crystal & space group & functional & remark & formation energy [eV per atom] \\
\hline
C₉H₄IN₃S₂ & P2₁/c & r²SCAN+rVV10 & doubtful: it includes the strain energy of another functional's geometry & 0.1 \\